Calculations on the tetragonal KAuTe₂ (100) surface (P4/mbm, No. 127) (thickness t = 12.1 Å) with SCAN+rVV10 (remark: doubtful: it includes the strain energy of another functional's geometry) yield a surface energy per unit area of 0.24 J m-2. With DFT (PBEsol), we obtain for the hexagonal La₃Pt₂CuIn₃ (10-10) surface (P-62m, No. 189) (thickness t = 20.0 Å) a surface energy per unit area of 1.24 J m-2. Calculations on the monoclinic Sc₂PdZn₆ (110) surface (C2/m, No. 12) (thickness t = 9.5 Å) with r2SCAN meta-GGA yield a surface energy per unit area of 1.23 J m-2. Calculations on the (11-20) surface of Al5PAsSb3 (R3m) (4.2 Å film) with r2SCAN meta-GGA yield a surface energy per unit area of 0.53 J m-2. With PET-MAD-S 1.6+D3(BJ) (machine-learned potential), we obtain for the tetragonal CdZn₂SSe₂ (100) surface (I-4m2, No. 119) (thickness t = 10.0 Å) a surface energy per unit area of 0.56 J m-2. With r2SCAN meta-GGA, we obtain for the tetragonal MgLa₂SiO₆ (100) surface (I4/m, No. 87) (thickness t = 10.7 Å) a surface energy per unit area of 1.30 J m-2. Calculations on the trigonal AuCu₅Sn₆ (11-20) surface (P-31m, No. 162) (thickness t = 10.8 Å) with PET-OMat-S (machine-learned potential) yield a surface energy per unit area of 0.66 J m-2. Calculations on the (100) surface of LaYBC2 (I4mm) (11.2 Å film) with DFT-LDA (remark: doubtful: it includes the strain energy of another functional's geometry) yield a surface energy per unit area of 1.57 J m-2. With HSE06 hybrid DFT, we obtain for the rhombohedral AgBr₃ (11-20) surface (R-3m, No. 166) (thickness t = 6.3 Å) a surface energy per unit area of 0.07 J m-2. Calculations on the hexagonal Hf₃Ir₃GaGe₂ (10-10) surface (P-62m, No. 189) (thickness t = 16.9 Å) with DFT (PBEsol) yield a surface energy per unit area of 2.65 J m-2. With SevenNet-0 (machine-learned potential), we obtain for the (110) surface of PdTl2F6 (Fm-3m) (9.0 Å film) a surface energy per unit area of 0.13 J m-2. With EAM (force field), we obtain for the orthorhombic PtAu₃ (110) surface (Pmmm, No. 47) (thickness t = 9.3 Å) a surface energy per unit area of 0.58 J m-2. With HSE06 hybrid DFT, we obtain for the orthorhombic FeIr₃Zn₂ (010) surface (Cmmm, No. 65) (thickness t = 6.3 Å) (remark: doubtful: it includes the strain energy of another functional's geometry) a surface energy per unit area of 2.43 J m-2. Calculations on the rhombohedral VMo₆ (10-11) surface (R-3m, No. 166) (thickness t = 3.7 Å) with r²SCAN+rVV10 yield a surface energy per unit area of 3.53 J m-2. With MACE-MPA-0 (machine-learned potential), we obtain for the tetragonal VCo₃Ni₄ (100) surface (I4/mmm, No. 139) (thickness t = 6.9 Å) a surface energy per unit area of 2.53 J m-2. With r2SCAN meta-GGA, we obtain for the tetragonal YNi₂Al₂ (100) surface (I4/mmm, No. 139) (thickness t = 6.0 Å) a surface energy per unit area of 1.65 J m-2. With DFT (PBEsol), we obtain for the orthorhombic V₅Ge (010) surface (Cmmm, No. 65) (thickness t = 12.2 Å) a surface energy per unit area of 3.27 J m-2. With HSE06 hybrid DFT, we obtain for the orthorhombic BaRu₂Ge₂ (010) surface (Fddd, No. 70) (thickness t = 15.7 Å) (remark: doubtful: it includes the strain energy of another functional's geometry) a surface energy per unit area of 1.63 J m-2. Calculations on the rhombohedral Ga₃AlP₂Sb₂ (11-20) surface (R3m, No. 160) (thickness t = 4.1 Å) with HSE06 hybrid DFT (remark: doubtful: it includes the strain energy of another functional's geometry) yield a surface energy per unit area of 0.43 J m-2. With r²SCAN+D3(BJ), we obtain for the (100) surface of CsNaPtAs2 (Cmcm) (13.6 Å film) (remark: doubtful: it includes the strain energy of another functional's geometry) a surface energy per unit area of 0.48 J m-2. With TM, we obtain for the orthorhombic antiperovskite Ba₃GeO (001) surface (thickness t = 14.9 Å) (remark: doubtful: it includes the strain energy of another functional's geometry) a surface energy per unit area of 0.56 J m-2. Calculations on the monoclinic Cd₂Zn₃S₅ (100) surface (C2, No. 5) (thickness t = 8.8 Å) with PBEsol+D3(BJ) (remark: doubtful: it includes the strain energy of another functional's geometry) yield a surface energy per unit area of 1.22 J m-2. With HSEsol, we obtain for the trigonal Ru₂Co₃Ni (11-20) surface (P3m1, No. 156) (thickness t = 7.8 Å) (remark: doubtful: it includes the strain energy of another functional's geometry) a surface energy per unit area of 2.48 J m-2. With r2SCAN meta-GGA, we obtain for the (010) surface of CaP4 (P21/c) (7.7 Å film) a surface energy per unit area of 0.85 J m-2. Calculations on the (010) surface of α-PbO2 (Pbcn) (5.9 Å film) with DFT-LDA (remark: doubtful: it includes the strain energy of another functional's geometry) yield a surface energy per unit area of 1.32 J m-2. With DFT (PBEsol), we obtain for the (11-20) surface of MgHf4InN2 (P-6m2) (4.8 Å film) a surface energy per unit area of 1.90 J m-2. Calculations on the tetragonal UPd₂Ge₂ (100) surface (I4/mmm, No. 139) (thickness t = 8.2 Å) with DFT (PBEsol) (remark: not the ground state) yield a surface energy per unit area of 1.66 J m-2. With DFT (PBEsol), we obtain for the monoclinic NaBi₂NbO₆ (010) surface (P2₁/c, No. 14) (thickness t = 6.0 Å) a surface energy per unit area of 0.54 J m-2. Calculations on the tetragonal RuCuAl₃ (110) surface (I4mm, No. 107) (thickness t = 6.6 Å) with DFT-LDA (remark: doubtful: it includes the strain energy of another functional's geometry) yield a surface energy per unit area of 1.70 J m-2. Calculations on the tetragonal V₃W₅ (110) surface (P4/mmm, No. 123) (thickness t = 8.7 Å) with HSE06 hybrid DFT (remark: doubtful: it includes the strain energy of another functional's geometry) yield a surface energy per unit area of 3.44 J m-2. Calculations on the tetragonal Ca₂BiAs (110) surface (P4/mmm, No. 123) (thickness t = 7.5 Å) with HSEsol (remark: doubtful: it includes the strain energy of another functional's geometry) yield a surface energy per unit area of 0.54 J m-2. With vdW-DF3-opt2, we obtain for the monoclinic Sr₂AgAl (010) surface (P2₁/m, No. 11) (thickness t = 9.3 Å) (remark: doubtful: it includes the strain energy of another functional's geometry) a surface energy per unit area of 0.68 J m-2.